Within DFT (LDA), a TaNiAl$_2$(110) slab (P4/mmm) (t$_{film}$ = 6.0 Å) (remark: doubtful: it includes the strain energy of another functional's geometry) is found to have a surface energy of 2.2 J/m².
a Ba$_2$CaAg$_2$S$_4$(010) slab (C2/m) (t$_{film}$ = 8.1 Å) was studied in DFT-HSE06, where its surface energy equals 0.8 J/m².
a BaGa$_2$Ge$_2$(100) slab (I4/mmm) (t$_{film}$ = 8.9 Å) was studied in DFT-r2SCAN, where its surface energy equals 0.5 J/m².
a LaYRuCu(110) slab (F$\bar{4}$3m) (t$_{film}$ = 7.3 Å) was studied in WC (remark: doubtful: it includes the strain energy of another functional's geometry), where its surface energy equals 1.3 J/m².
Within DFT-HSE06, a scheelite strontium tungstate(101) slab (I4$_1$/a) (t$_{film}$ = 4.9 Å) is found to have a surface energy of 0.4 J/m².
Within DFT (LDA), a RuSbAs(010) slab (P2$_1$/c) (t$_{film}$ = 16.1 Å) (remark: doubtful: it includes the strain energy of another functional's geometry) is found to have a surface energy of 1.5 J/m².
a PdAgF$_4$(001) slab (P2$_1$/c) (t$_{film}$ = 5.6 Å) was studied in WC (remark: doubtful: it includes the strain energy of another functional's geometry), where its surface energy equals 0.4 J/m².
The (100) surface of AuIn8 (I4/mmm) (9.8 Å film) was studied in DFT-r2SCAN (remark: doubtful: the cells may differ in a second way, such as a distortion that only some of them made, so their differences needn't come from the stated change), where its surface energy equals 0.3 J/m².
an ordered W$_{0.5}$Mo$_{0.5}$Ge$_{0.5}$Si$_{1.5}$(010) slab (Cmcm) (t$_{film}$ = 7.9 Å) was studied in DFT-HSE06 (remark: doubtful: it includes the strain energy of another functional's geometry), where its surface energy equals 2.4 J/m².
The (10-10) surface of TaRuCo (P63/mmc) (14.6 Å film) was studied in DFT-r2SCAN, where its surface energy equals 2.6 J/m².
Within vdW-DF2, a CaAu$_2$Al(100) slab (Pnma) (t$_{film}$ = 11.2 Å) (remark: doubtful: it includes the strain energy of another functional's geometry) is found to have a surface energy of 0.8 J/m².
a UAsS(100) slab (I4/mmm) (t$_{film}$ = 5.7 Å) was studied in CHGNet 0.3.0 (machine-learned potential), where its surface energy equals 0.7 J/m².
The (11-20) surface of MgLaNi2As2 (P-3m1) (8.2 Å film) was studied in DFT-PBEsol, where its surface energy equals 1.2 J/m².
Within r²SCAN+D4, a KLiO(001) slab (Cmce) (t$_{film}$ = 12.8 Å) is found to have a surface energy of 1.0 J/m².
Within r²SCAN+SOC, the (10-10) surface of HfPdAs (P-62m) (5.7 Å film) (remark: doubtful: it includes the strain energy of another functional's geometry) is found to have a surface energy of 1.6 J/m².
The (010) surface of MgPd3P (P21/m) (3.9 Å film) was studied in PET-MAD-S 1.6 (machine-learned potential), where its surface energy equals 1.1 J/m².